| Compound | Symmetry | Functional | ΔEf [eV atom⁻¹] |
|---|---|---|---|
| monoclinic NaNd2FeO6 | Cm, #8 | r²SCAN+U | -2.4 |
| bismuth iron garnet (Bi3Fe5O12) | - | r²SCAN+U | -1.6 |
| rhombohedral Ag3CrF6 | R-3c, #167 | PBE0 | -1.9 |
| tetragonal SrNi2B2C | I4/mmm, #139 | DFT-r2SCAN | -0.3 |
| orthorhombic Na2YF5 | Cmcm, #63 | DFT-r2SCAN | -3.7 |
| tetragonal RbInTe2 | I4/mcm, #140 | DFT-r2SCAN | -0.9 |
| triclinic AgBe6Au11O24 | P-1, #2 | r²SCAN+rVV10 | -1.0 |
| Na3GaSiO5 | Pna21 | DFT-r2SCAN | -2.4 |
| triclinic Mg3RhW4O16 | P-1, #2 | r²SCAN+U | -2.4 |
| monoclinic Sr2Pt2In | C2/c, #15 | r²SCAN+rVV10 | -0.9 |
| rhombohedral B5AsP4 | R3m, #160 | HSE06+D3 | -0.4 |
| cubic ordered RuGe0.125Si0.875 | Pm-3m, #221 | DFT-PBEsol | -0.7 |
| monoclinic Ba3AlN3 | P2_1/c, #14 | r²SCAN+rVV10 | -1.0 |
| monoclinic Nb2TeSe3I4 | Pc, #7 | r²SCAN+rVV10 | -0.6 |
| CuBe2AlO4 | R-3m | r²SCAN+U | -2.7 |
| monoclinic K3Ba2TaO6 | C2/m, #12 | r²SCAN+rVV10 | -2.6 |